Calculated properties

With r²SCAN+rVV10, we obtain for orthorhombic Ta$_{3}$N$_{5}$(001) with a δ-Ni$_{2}$Si(001) overlayer a shortest nearest-neighbor distance across the interface of 1.90 angstrom and a potential step due to the interface dipole of 1.12 eV.
Calculations on Fm-3m Co2FeGa(111) on P63/mmc BN(0001) with r²SCAN+rVV10 yield a shortest nearest-neighbor distance across the interface of 2.15 angstrom and a potential step due to the interface dipole of 1.09 eV.
Calculations on orthorhombic Ca$_{3}$VN$_{3}$(001) with a trigonal Sb$_{2}$Te(0001) overlayer with r²SCAN+rVV10 yield a shortest nearest-neighbor distance across the interface of 2.77 angstrom and a potential step due to the interface dipole of 1.94 eV.
Calculations on trigonal SiO$_{2}$(10$\bar{1}$0) with an orthorhombic FeP$_{2}$(001) overlayer, lattice match 2 with r²SCAN+rVV10 yield a shortest nearest-neighbor distance across the interface of 1.72 angstrom.
With r²SCAN+rVV10, we obtain for P63/mmc PtSn(10-10) on Ibam SiSe2(010) a shortest nearest-neighbor distance across the interface of 3.55 angstrom and a potential step due to the interface dipole of 0.0894 eV.
Calculations on Fm-3m Ag(111) on P-62m CaP(10-10) with r²SCAN+rVV10 yield a shortest nearest-neighbor distance across the interface of 2.66 angstrom and a potential step due to the interface dipole of 1.90 eV.
Calculations on cubic ZnS(111)A with a cubic Cs$_{2}$PbCl$_{6}$(111) overlayer, lattice match 2 with r²SCAN+rVV10 yield a shortest nearest-neighbor distance across the interface of 2.11 angstrom.
With r²SCAN+rVV10, we obtain for layered LiNbO$_{2}$(0001) with a fcc Al(111) overlayer a shortest nearest-neighbor distance across the interface of 3.03 angstrom and a potential step due to the interface dipole of 2.61 eV.
Calculations on fluorite CaF$_{2}$(111) with an orthorhombic VB(111) overlayer with r²SCAN+rVV10 yield a shortest nearest-neighbor distance across the interface of 2.01 angstrom and a potential step due to the interface dipole of 1.44 eV.
With r²SCAN+rVV10, we obtain for brownmillerite Ba$_{2}$In$_{2}$O$_{5}$(100) with a cubic ScNiSb(100) overlayer a shortest nearest-neighbor distance across the interface of 1.85 angstrom.
With r²SCAN+rVV10, we obtain for cubic Li$_{2}$Se(111) with a hexagonal Mg(0001) overlayer a shortest nearest-neighbor distance across the interface of 2.89 angstrom and a potential step due to the interface dipole of 0.913 eV.
With r²SCAN+rVV10, we obtain for orthorhombic Te$_{2}$SO$_{7}$(010) with an orthorhombic YGe$_{3}$(010) overlayer a shortest nearest-neighbor distance across the interface of 2.30 angstrom and a potential step due to the interface dipole of -5.75 eV.
With r²SCAN+rVV10, we obtain for P4/mmm MnAl(001) on Fd-3m CoAl2O4(100) a shortest nearest-neighbor distance across the interface of 1.78 angstrom and a potential step due to the interface dipole of -0.735 eV.
With r²SCAN+rVV10, we obtain for rhombohedral Bi$_{2}$Se$_{3}$(0001) with a tetragonal TaMoN(001) overlayer a shortest nearest-neighbor distance across the interface of 2.90 angstrom and a potential step due to the interface dipole of -1.86 eV.
Calculations on P-6m2 NbN(10-10) on Cc Cu2SiS3(010) with r²SCAN+rVV10 yield a shortest nearest-neighbor distance across the interface of 1.77 angstrom and a potential step due to the interface dipole of 0.435 eV.
With r²SCAN+rVV10, we obtain for chalcopyrite MgGeP$_{2}$(100) with a fcc Al(110) overlayer, lattice match 3 a shortest nearest-neighbor distance across the interface of 2.26 angstrom and a potential step due to the interface dipole of -1.18 eV.
Calculations on rock-salt CdO(100) with a L12 VRh$_{3}$(100) overlayer with r²SCAN+rVV10 yield a shortest nearest-neighbor distance across the interface of 1.77 angstrom and a potential step due to the interface dipole of 1.64 eV.
Calculations on cubic ZnSe(110) with a tetragonal MoSi$_{2}$(110) overlayer with r²SCAN+rVV10 yield a shortest nearest-neighbor distance across the interface of 2.49 angstrom and a potential step due to the interface dipole of -0.622 eV.
With r²SCAN+rVV10, we obtain for Pm-3m YPt3(100) on Pnma MgB4(101) a shortest nearest-neighbor distance across the interface of 2.07 angstrom and a potential step due to the interface dipole of 2.03 eV.
Calculations on cubic PoO$_{2}$(111) with a cubic Ca(111) overlayer with r²SCAN+rVV10 yield a shortest nearest-neighbor distance across the interface of 2.23 angstrom and a potential step due to the interface dipole of -1.17 eV.
Calculations on trigonal La$_{2}$O$_{3}$(01$\bar{1}$1) with a trigonal ZrTe$_{2}$(0001) overlayer, lattice match 2 with r²SCAN+rVV10 yield a shortest nearest-neighbor distance across the interface of 3.08 angstrom and a potential step due to the interface dipole of 0.368 eV.
With r²SCAN+rVV10, we obtain for hexagonal TlInS$_{2}$(0001) with a tetragonal TiAl(001) overlayer a shortest nearest-neighbor distance across the interface of 2.75 angstrom and a potential step due to the interface dipole of 1.22 eV.
With r²SCAN+rVV10, we obtain for tetragonal AlGaAs$_{2}$(100) [zincblende (110)] with a bcc Ta(111) overlayer, lattice match 4 a shortest nearest-neighbor distance across the interface of 2.51 angstrom and a potential step due to the interface dipole of -0.862 eV.
Calculations on tetragonal Ca$_{4}$Sb$_{2}$O(001) with a cubic CoSi(100) overlayer with r²SCAN+rVV10 yield a shortest nearest-neighbor distance across the interface of 2.56 angstrom and a potential step due to the interface dipole of 1.45 eV.